Q: What does r2SCAN+rVV10 give for the etch step (*Ge)GeF3 + HF(g) → *GeH + GeF4(g) (HF breaking the last Ge-Ge back bond; once the site has reacted with 2 F2) on Ge(110) with a monolayer of F (one on each outermost Ge atom) (1.36 nm² cell)?
A: The outward dipole moment of the cell at the TS relative to the unreacted surface is -0.02 e Å, the q_Hirshfeld(reacting F, TS) is -0.09 e and the q_Hirshfeld(reacting H, TS) is 0.04 e.

Q: What does r2SCAN+rVV10 give for the etch step (*Si)2(*SiH)Si(NH2) + H2O(g) → (*Si)2Si(NH2)(OH) + *SiH2 (H2O breaking the Si-Si dimer bond) on (2×1)-reconstructed Si(100) surface with one NH2/H pair on every dimer and all NH2 on the same side of the row (1.18 nm² cell)?
A: The Δμ per cell along the outward normal (final minus initial surface, any gaseous product removed) is 0.06 e Å.

Task: estimate the r2SCAN+rVV10 result for the etch step (*O)2SiF2 + ClF3(g) → (*O)SiF3 + *OClF2 (ClF3 breaking the Si-O back bond; once the site has reacted with 1 HF) on amorphous SiO2 surface with 4.1 fluorine atoms per square nanometer (at the Si that starts bonded to F at 1.56, F at 1.57, O at 1.60 and O at 1.60 Å, whose 1.60 Å bond breaks, 1.45 nm² cell) (remark: one patch of a glass that a learned potential made; one site of one small amorphous model; the surface is metastable, as it has a lower form).
Answer: outward dipole moment of the cell at the TS relative to the unreacted surface 0.45 e Å and change in outward dipole moment per cell from the initial surface to the adsorbed products -0.07 e Å